Zr₃Pt₂PdZn₃ (space group P-62m) / SOGGA (remark: doubtful: it includes the strain energy of another functional's geometry) / formation energy: -0.74 eV/atom
TaW₃Se₈ (space group Imm2), neutral Ta antisite on the W site (site 2 of 2), 24-atom cell, from the pure elements / r2SCAN+SOC (remark: doubtful: it includes the strain energy of another functional's geometry) / formation energy: -0.91 eV
Mg5ZnGa4 (space group P4/mmm), neutral Zn-on-Ga antisite (site 2 of 2), 40-atom cell, from the pure elements / PBEsol / formation energy: 0.14 eV
YRhGe (space group Pnma), (110) slab, 9.1 Å film / r²SCAN (remark: doubtful: the cells may differ in a second way, such as a distortion that only some of them made, so their differences needn't come from the stated change) / surface energy: 1.78 J/m2